Calculated properties

compound, symmetry, method, formation energy [eV/atom]
B1 La1 N2, "R-3c, No. 167", DFT-r2SCAN, -1.55
ScZr9In2, P4/mmm, DFT-r2SCAN, -0.17